DFT results

the reaction AlCl3I* → AlCl2I* + Cl* on Al-terminated θ-CuAl2(001) by optB88-vdW//rev-vdW-DF2 (remark: the same calculation in rev-vdW-DF2 missed its lab check) → activation energy from the adsorbed reactant 0.21 eV
CH2CHCCH/Ru(10-11) by detailed balance with unit sticking on rev-vdW-DF2 (remark: this method missed its lab check on binding energies) → desorption rate constant at 200 °C, log10(k/s⁻¹) -26.3, desorption rate constant at 300 °C, log10(k/s⁻¹) -18.4, desorption rate constant at 400 °C, log10(k/s⁻¹) -12.9
Ru-site Ti in the Σ5 (310)/[001] symmetric tilt GB of RuAl with the CsCl structure, 1.18 solute atoms per nm² by DFT-PBEsol (remark: not checked against measurements) → segregation energy at the most favorable site relative to the corresponding bulk RuAl site, negative if segregating -1.55 eV
ordered Hf0.5Zr0.5O2 (Pc, monoclinic), zirconium monovacancy (V_Zr), net spin 0 μB at charge -2 and 1 μB at charge -3, in a metastable form at charge -3 by DFT-HSE06 (remark: a lower electronic state was found; one charge is never the lowest (negative U); one vibration describes it poorly; from an extrapolated curve; such barriers missed their lab check, and real ones can be far lower) → height of the crossing point above the initial-state minimum in the configuration coordinate diagram, electron capture at q = -2 0.10 eV, nonradiative electron capture barrier in the Marcus approximation, charge state -2 before capture 0.00 eV
antipolar orthorhombic (Pbca) HfO2 with V on 6.25% of the cation sites and N on 3.12% of the anion sites, stress-free, one quasi-random Hf30V2O62N2 cell by r2SCAN+rVV10 (remark: not checked against measurements) → shortest edge length of the pseudo-cubic unit cell 4.973 angstrom, intermediate edge length of the pseudocubic cell 5.037 angstrom, maximum pseudocubic lattice parameter 5.204 angstrom
hexagonal lanthanum oxide, indium at an interstitial site (In_i), in the lowest form on its migration path by DFT-r2SCAN (remark: a rival form or path lies close; not checked against measurements) → lowest diagonal component of the elastic dipole tensor in its principal axes, for charge state +1 and a Fermi level at the valence band edge (positive if it swells the crystal) 13.7 eV, intermediate principal double-force moment of the defect (elastic dipole, positive = expansive), charge +1, Fermi level at the top of the valence band 17.5 eV, largest elastic dipole eigenvalue at charge +1, Fermi energy at the valence-band maximum (positive if the lattice expands) 21.6 eV
4H-SiC (P63mc), As on Si's site next to O on C's site, 4H polytype, charge +1, on the C site with 4 Si at 1.88 to 1.90 Å and the Si site with 4 C at 1.88 to 1.89 Å, atom: As with 3 C at 1.95 to 1.97 Å, part of the defect by r2SCAN ΔSCF (remark: such values missed their lab check) → As 3d core-level binding energy shift relative to substitutional As on the Si site in charge state +1 -1.65 eV, initial-state component of the As 3d XPS chemical shift, referenced to arsenic substituting for silicon in the +1 charge state -1.71 eV, final-state relaxation contribution to the As 3d BE shift (reference: As on the Si sublattice at charge +1) 0.06 eV
the gas-phase dissociative ionization e⁻ + MoH(CO)4 → MoH(CO)3 + CO⁺ + 2 e⁻ by ωB97M-V//ωB97X-D3(BJ) (remark: not checked against measurements) → reaction threshold energy from thermochemistry at 0 K 15.62 eV
fluorinated wurtzite ZnO (10-10) surface with an F coverage of 11.9 nm⁻², ligand transfer F* + AlCl(CH3)2 → CH3* + AlFCl(CH3), which hands CH3 to a top Zn atom (originally bonded to 4 F and 1 O), 1.34 nm² cell by RPBE//r2SCAN+rVV10 (remark: r2SCAN+rVV10 missed its lab check on barriers; a higher saddle may lie on the way; a lower path may exist; the surface is metastable, as it has a lower form) → intrinsic barrier from the adsorbed state 0.93 eV, saddle-point energy relative to the separated reactants 0.35 eV, barrier for the reverse step, starting from the adsorbed products 1.07 eV, overall barrier height with desorption, max(Ej − Ei) for state j after state i 0.93 eV
wurtzite aluminum nitride (P63mc, hexagonal), silicon incorporated on the nitrogen sublattice (Si_N), charge +1, spin 1, about Cs symmetry, nucleus: Al with 4 N at 1.86 to 1.93 Å, 4.7 Å from the atom with the most spin, mean of 2 alike by r2SCAN on HSE06 geometries → spin-up minus spin-down electron count in the atom's Voronoi cell 0.009 electrons
gas-phase reaction Ru(EtCp)(dmpd) + H2 → Ru(dmpd)H + EtCpH, dmpd: 2,4-dimethylpentadienyl by CCSD(T)//PBE0-D3(BJ) (remark: not checked against measurements) → ΔH(298 K) of reaction 315.7 kJ/mol
amorphous form of HfF4, reaction HfH* + 3 F* → Hf vacancy + HfHF3(g) at a top Hf atom (originally bonded to 6 F), 1.39 nm² cell by rev-vdW-DF2//r2SCAN+rVV10 (remark: not checked against measurements; one site of one small amorphous model) → etch product desorption energy 2.04 eV
the aqueous oxidation of the In-As bond of In(OH)2(H2O)-AsH2 (a cluster model of InAs) by H2O2 with H3O⁺, 3 further explicit waters, etchant at 1 mol/L, its parts already together, multistep oxidation by ωB97M-V/C-PCM//B3LYP-D4 (remark: this method missed its lab check; probably too high, as this functional overestimates saddles with a long O-O bond; includes the metal's uptake of water; the metal may hold too few waters) → Gibbs energy of the first transition state relative to the separated reactants (As-O forms, O-O breaks and 2 H transfers, 25 °C) 65.2 kJ/mol
the Cu adatom on fcc Cu(311), ideal cut by DFT-PBEsol (remark: not checked against measurements) → formation energy relative to the bulk 0.25 eV
coincidence interface of Si-terminated NiSi2(111) with O-terminated α-quartz SiO2(0001), matched at 7:4 surface cells, rotated by 19.1°, SiO2 strained by 2.4% and 2.4% by r2SCAN+rVV10 (remark: the same calculation in r2SCAN missed its lab check; an idealized interface; a lower structure may exist; the partner has distorted; the bare oxygen-rich face may have a lower form) → work of adhesion, Wad 5.18 J/m², interfacial work of separation, each face keeping its own interfacial atoms 5.90 J/m²
an O vacancy near the interface of amorphous ZrO2 on amorphous Al2O3, 5.7 Å into the amorphous ZrO2 from interface 1, at a site bonded to 3 Zr, Fermi level at the VBM of amorphous ZrO2, against O2 molecules by DFT-r2SCAN (remark: one site in one model; not checked against measurements) → E_form(q = +1) 2.50 eV, E_form(q = 0) 6.14 eV
tetragonal (P42/nmc) ZrO2:Co with Co at a cation-site fraction of 6.25% and compensating V_O at an O-site fraction of 3.12%, stress-free, one quasi-random Zr30Co2O62 cell by r2SCAN+rVV10 (remark: not checked against measurements) → ⟨ε∞⟩ 5.06
Ba-doped rutile TiO2 with 1 Ba replacing Ti and 1 O vacancy per 12 formula units, lowest arrangement found, stress-free, space group P1 by HSE06 on r2SCAN+rVV10 geometries (remark: not checked against measurements; the rutile cell is probably only metastable; the rutile cell is partly reconstructed; the rutile cell can't hold a distortion that may lower it) → calculated electronic band gap 3.79 eV
isolated neutral Ti–Tl atom pair, lowest electronic state found, classical scattering by the repulsive part of the potential, by centre-of-mass energy by scalar-relativistic MP2 (remark: not checked against measurements) → σm at 100 eV 4.81 Å²
amorphous InGaZnO_x (In/Ga/Zn molar ratio 1/1/2), O atom (bonded to 1 In, 1 Ga and 1 Zn; 3.31 Å from the defect) at interstitial H (charge -1; as H on metal; nearest metals Zn at 1.8 Å, In at 1.9 Å, Zn at 2.9 Å, Ga at 3.0 Å and Zn at 3.2 Å) by HSE06 on r2SCAN geometries (remark: such values missed their lab check; a learned potential made the glass; usually not the lowest form at this charge) → ¹⁷O NMR quadrupolar coupling parameter C_Q 4.95 MHz
clean NiSi(010) slab (Miller indices referred to the Pnma cell with b shortest), C atom (in C5H5; bonded to H and 2 C, and to Si of the surface) of reacted MgCp2 (split into C5H5Mg (on Ni) and C5H5 (on Ni and Si)), coverage 0.89 per nm² by r2SCAN ΔSCF on r2SCAN+rVV10 geometries (remark: its lab check passed, but had no case like this; the thin slab distorts; the surface is metastable, as it has a lower form; other products may be lower) → C 1s core-level binding energy relative to EF (calibrated against one experimental peak) 284.33 eV
a shorted capacitor of polar (Pca21) Hf0.5Zr0.5O2 (111) between Ru(0001) electrodes, 6 cation planes thick, ordered alloy, hcp Ru strained to fit the film, abrupt single-domain model, polarization counted from cubic fluorite, polarized from bottom to top, with one added H atom just under cation plane 3 from the bottom (by its place in the cubic fluorite), one per 45 Å², neutral cell, planes counted from the interface that the polarization points away from by r2SCAN+rVV10 (remark: not checked against measurements) → defect-induced Δ(E_band − EF) in cation plane 1 -0.18 eV, defect-induced Δ(E_band − EF) in cation plane 2 -0.47 eV, defect-induced Δ(E_band − EF) in cation plane 3 -0.62 eV, defect-induced Δ(E_band − EF) in cation plane 4 -0.42 eV, defect-induced Δ(E_band − EF) in cation plane 5 -0.22 eV, defect-induced Δ(E_band − EF) in cation plane 6 -0.04 eV
bixbyite indium oxide (Ia-3, cubic), rhenium incorporated on the indium sublattice (Re_In), in its lowest form at each charge by DFT-HSE06 (remark: not checked against measurements) → defect relaxation volume in charge state +2 at EF = E_VBM -3.0 Å^3, charge-state +2 relaxation volume, Fermi level pinned to the conduction band edge 8.8 Å^3
Bi3Se4 (R-3m), r2SCAN structure by LAK + Boltzmann transport with a constant mean free path (remark: not checked against measurements; without dispersion, so weakly bound layers or chains may lie too far apart) → transverse ordinary magnetoresistance Δρ/ρ0 (three-axis mean, B × mean free path = 100 T·nm) 2.3 %, transverse ordinary magnetoresistance Δρ/ρ0 (three-axis mean, B × mean free path = 1000 T·nm) 52 %, longitudinal orbital magnetoresistance Δρ/ρ at Bℓ = 100 T nm, averaged over three axes 1.6 %, longitudinal orbital magnetoresistance Δρ/ρ at Bℓ = 1000 T nm, averaged over three axes 34 %